Compound; Space group; Case; Method; Result
FePtSe; P-3m1; on the lattice of FeNiSe; r2SCAN+D3(BJ); "density of states within about 0.2 eV of the Fermi energy 0.468 states/eV per atom; spin polarization near the Fermi level 12.07 %; largest atomic spin magnetic moment 2.935 Bohr magnetons"
V2CrRuN4; P3m1; -; rMS-RPBEl; density of states within about 0.2 eV of the Fermi energy 0.592 states/eV per atom
Ag7Ga2; P-3m1; uniaxial strain ∥ [0001]: +2%; r2SCAN; "density of states within about 0.2 eV of the Fermi energy 0.258 states/eV per atom; σ (uniaxial, tension positive) 1.780 GPa"
Bi2RuFeO6; P4/mmm; -; mBEEF; "density of states within about 0.2 eV of the Fermi energy 0.234 states/eV per atom; spin polarization near the Fermi level -72.83 %; largest atomic spin magnetic moment 4.040 Bohr magnetons"
VTe2; R3m; under 0.5 GPa pressure; LDA; "density of states within about 0.2 eV of the Fermi energy 0.639 states/eV per atom; mean magnitude of the group velocity on the Fermi surface 2.228 10⁵ m/s; spin polarization near the Fermi level -33.73 %; largest atomic spin magnetic moment 0.723 Bohr magnetons"
Mn2Fe5Ga; I4/mmm; -; PBEsol; "density of states within about 0.2 eV of the Fermi energy 1.247 states/eV per atom; spin polarization near the Fermi level 25.31 %; Voigt–Reuss–Hill shear modulus 76.24 GPa; isotropic Young's modulus in the Voigt–Reuss–Hill (VRH) scheme 202.1 GPa; second-order elastic constant C11 338.5 GPa; second-order elastic constant C12 56.55 GPa"
Ni6AgAu; P4/mmm; ferromagnetic configuration; MN15-L; "density of states within about 0.2 eV of the Fermi energy 1.261 states/eV per atom; spin polarization near the Fermi level -79.08 %; largest atomic spin magnetic moment 0.827 Bohr magnetons"
TaTiCo4Al2; P4/mmm; -; OFR2; "density of states within about 0.2 eV of the Fermi energy 0.379 states/eV per atom; spin polarization near the Fermi level 99.95 %; largest atomic spin magnetic moment 0.859 Bohr magnetons"
Mn2Ir; C2/m; under 6 GPa pressure; r2SCAN; density of states within about 0.2 eV of the Fermi energy 0.941 states/eV per atom
MoPtGa; Cmmm; uniaxial strain ∥ [100]: +1%; r2SCAN; "density of states within about 0.2 eV of the Fermi energy 0.551 states/eV per atom; E_strain 0.466 meV per atom; σ (uniaxial, tension positive) 0.797 GPa"
PdAg2Sn4; C2/m; -; HSE06; "density of states within about 0.2 eV of the Fermi energy 0.303 states/eV per atom; Voigt–Reuss–Hill shear modulus 24.06 GPa; isotropic Young's modulus in the Voigt–Reuss–Hill (VRH) scheme 65.03 GPa; Poisson's ratio (Voigt–Reuss–Hill average) 0.351; polycrystalline P-wave velocity 3.526 km s⁻¹; transverse elastic wave velocity in the polycrystal 1.688 km s⁻¹"
Mg4In4Sn; Cm; same cell size and shape as Mg4In4Ga; r2SCAN; density of states within about 0.2 eV of the Fermi energy 0.370 states/eV per atom